DFT results

Compound & System & Functional & Remark & Transition level above valence band of 4H-SiC (+1/0) [eV] \\
\hline
an O vacancy with added F near the interface of SiO2 on the polar faces of 4H-SiC & 5.0 Å into the amorphous SiO2 from interface 1, the Si face, (0001), of 4H-SiC against SiO2 & r2SCAN meta-GGA & one site in one model; the same calculation in HSE06 missed its lab check & 1.87 \\